Simulation summary

Crystal; Case; Theory; Remark; O 1s binding energy shift without final-state effects, relative to the O average in the defect-free film [eV]; Initial-state chemical shift of the O 1s XPS binding energy from the same atom's defect-free value [eV]
a-InGaZnO4; "O atom (bonded to 1 In, 1 Ga and 1 Zn; 3.88 Å from the defect) at an O vacancy (charge 0; the missing O was bonded to 1 Ga and 3 Zn; nearest metals Ga at 1.5 Å, Zn at 1.5 Å, Zn at 2.6 Å, Zn at 2.7 Å and Ga at 3.6 Å)"; DFT (r2SCAN); "not checked against measurements; a learned potential made the glass; with the core hole its sign may differ"; 0.13; -0.03